DFT results

DFT-PBEsol predicts that a (100) slab of CdHg₂SeTe₂ (space group Cmc2₁, #36) (6.7 Å film) has a conduction band minimum below the vacuum level of 4.1 eV.

MACE-MPA-0+D3(BJ) (machine-learned potential) predicts that the (010) surface of Y2ScGaN4 (space group C2/m) (4.9 Å film) has a surface energy of 2.6 J/m^2.

DFT-PBEsol gives a (110) slab of Ca₅AuZn₄ (space group P4/mmm, #123) (5.1 Å film) a computed band gap E_g of 0.0 eV.

DFT-HSE06 gives neutral interstitial K (Kᵢ) in KCuSe (space group P6₃/mmc, #194) (24-atom cell) (remark: doubtful) a total spin magnetic moment of the cell of 0.000 Bohr magnetons and a maximum local spin moment of 0.000 Bohr magnetons.

MVS predicts that a (010) slab of TaNbNi (space group Fddd, #70) (6.3 Å film) has a density of electronic states g(E) within roughly 0.2 eV on either side of the Fermi level of 1.105 states/eV per atom.

r2SCAN+D3(BJ)-ATM predicts that the (001) surface of KScTi2O6 (space group C2/c) (5.9 Å film) has a computed minimum vertical band gap of 4.051 eV.

DFT (LDA) predicts that SbAs₃ (space group Fdd2, #43) has a density of electronic states g(E) within roughly 0.4 eV on either side of the Fermi level of 0.139 states/eV per atom.

r2SCAN+SOC gives the (100) surface of InAl2NP2 (space group I-4m2) (9.4 Å film) an IP of 5.0 eV.

PBE0-1/3 predicts that Na₃NbS₂Se₂ (space group Fmm2, #42) has a computed largest E_g near the Fermi energy of 3.550 eV and a computed E_LUMO − E_HOMO of 3.550 eV.

DFT-PBEsol gives a (11-20) slab of CoNi₃ (space group P-6m2, #187) (4.9 Å film) a magnetization M of 1.0 μ_B/atom.

DFT-r2SCAN gives a (100) slab of MgCd₂Hg₂S₅ (space group Imm2, #44) (4.1 Å film) an IP of 6.0 eV.

DFT-HSE06 gives a (100) slab of BaCuBSe₃ (space group C2/m, #12) (10.3 Å film) (remark: doubtful: the cells may differ in a second way, such as a distortion that only some of them made, so their differences needn't come from the stated change) an IP of 4.3 eV.

DFT-HSE06 gives Cd2Mg2SSe3 (space group Cm) a computed band gap E_g of 2.3 eV.

rVV10 gives a sheet of ZrSnSe₄ (space group Cmc2₁, #36) (2 layers) an electron effective mass m* of 0.51 m_0.

HSEsol gives AlB2-type titanium diboride a density of electronic states g(E) within roughly 0.4 eV on either side of the Fermi level of 0.109 states/eV per atom.

DFT-r2SCAN gives Sc₂CoAl₄Ge₂ (space group I4/mmm, #139) a density of electronic states g(E) within roughly 0.4 eV on either side of the Fermi level of 0.278 states/eV per atom.

DFT-PBEsol predicts that a (001) slab of rhodium germanide (space group Pnma, #62) (9.7 Å film) has an electron work function of 4.6 eV.

MACE-MPA-0 (machine-learned potential) gives a (100) slab of Au₂Ag (space group Pnma, #62) (8.7 Å film) a surface energy of 0.9 J/m^2.

DFT (LDA) gives NiPdCu4Zn6 (space group I4/mmm) a computed band gap E_g of 0.0 eV.

r2SCAN+SOC gives a (101) slab of ZrAu (space group P4/nmm, #129) (12.2 Å film) an electron work function of 4.5 eV.

PET-OMat-S (machine-learned potential) predicts that Au incorporated on the Pt sublattice (Au(Pt)) (site 3 of 3) in Y₂TaPt₄Ge₃ (space group C222, #21) (1 in 12) has a ΔE_sub of 1.3 eV.

DFT-r2SCAN predicts that a (101) slab of BaAlGeF (space group P4/nmm, #129) (15.5 Å film) has an electron work function of 2.1 eV.

DFT-HSE06 predicts that a (010) slab of CsRbO₂Cl (space group Cm, #8) (4.9 Å film) (remark: doubtful: it includes the strain energy of another functional's geometry) has a surface energy of 0.2 J/m^2.

TM gives a sheet of Ta2W2O11 (space group R-3m) (2 layers) an IP of 8.9 eV.

DFT-HSE06 predicts that Lu substituting for Ca in CaWO4 (space group C2/c) (1 in 4) has a ΔE_sub of 0.3 eV.

r2SCAN+D3(BJ)-ATM gives Y2CBr2 (space group R-3m) an electron effective mass m* of 0.55 m_0.

DFT-PBEsol gives Cu substituting for Ni (site 6 of 6) in Co5Pt3Ni6 (space group P3m1) (5.56% Cu) a density of electronic states g(E) within roughly 0.4 eV on either side of the Fermi level of 1.208 states/eV per atom, a spin polarisation in the vicinity of the Fermi level of -64.13 %, a total spin magnetic moment of the cell of 39.46 Bohr magnetons and a maximum local spin moment of 1.855 Bohr magnetons.

LAK gives neutral antisite Se on the Te sublattice (Se(Te)) (site 2 of 3) in HgZn₅Se₃Te₃ (space group Cm, #8) (36-atom cell, from the pure elements) (remark: doubtful: it includes the strain energy of another functional's geometry) an E_f of -0.7 eV.

TM predicts that the (11-20) surface of CsAuF6 (space group R-3m) (4.0 Å film) has an IP of 8.5 eV.

DFT-PBEsol predicts that SrHg2InBi (space group C2/m) has a computed band gap E_g of 0.0 eV.

TM predicts that MoVSe4 (space group Pm) (remark: doubtful: it includes the strain energy of another functional's geometry) has an E_f of -0.7 eV per atom.

DFT-HSE06 predicts that CrAl₅ (space group C2/c, #15) has a density of electronic states g(E) within roughly 0.4 eV on either side of the Fermi level of 0.278 states/eV per atom.